First-principles data

compound  method  remark  nearest-neighbour I_ads–Mo_surf distance [Å]  nearest-neighbour H_ads–Mo_surf distance [Å]  I–Si bond length in the adsorbate [Å]  maximum Si–H bond distance in the adsorbate [Å]
SiH$_{2}$I$_{2}$ on Mo(111)  rev-vdW-DF2  some starts fell apart, so it may be short-lived  2.85  2.14  2.56  1.54